With DFT-PBEsol, we obtain for AgZn2GaSe4 (space group I-42m) (+1.2% uniaxial strain along [110]) a minimum optical phonon frequency ω_min at the Γ point (imaginary modes negative) of 44.80 cm^-1. Calculations on Zr2Mg (space group I4/mmm) with DFT-r2SCAN yield a minimum optical phonon frequency ω_min at the Γ point (imaginary modes negative) of 133.9 cm^-1, a basal-plane resistivity due to electron-phonon scattering at 300 K of 30.98 μΩ-cm, a c-axis ρe-ph at 300 K of 49.54 μΩ-cm, a total EPC strength λ of 0.432 and an electron mean free path at 300 K of 6.669 nm.